{"compound": "AgGaOS", "space_group": "P21/c", "system": "(001) surface, 11.6 Å film", "method": "HISS", "conduction band minimum below the vacuum level [eV]": 4.0}
{"compound": "chalcopyrite ZnSnP2", "space_group": "I-42d", "system": "Ag_Zn, 1 in every 8 substituted", "method": "hybrid DFT (HSE06)", "remark": "doubtful: it includes the strain energy of another functional's geometry", "substitutional energy [eV]": 1.9}
{"compound": "Ru3AuAl4", "space_group": "Pmmm", "system": "Co substituting for Ru (14-fold site), 1 in 12", "method": "hybrid DFT (HSE06)", "substitutional energy [eV]": 1.4}
{"compound": "Ir4Bi4TeS3", "space_group": "R3", "method": "MS2", "remark": "doubtful: it includes the strain energy of another functional's geometry", "ΔH_mix relative to IrBiTe (P213) and IrBiS (P213) [meV atom⁻¹]": 43.23}